DFT results

Li2NiO2, (0001) surface slab, ~10 Å thick, outermost Li replaced by Ag by DFT (r2SCAN) -> workfunction 4.65 eV
ZrTiTe4 (space group C2/m), 2D sheet, 2-layer-thick film by rev-vdW-DF2 -> workfunction 5.07 eV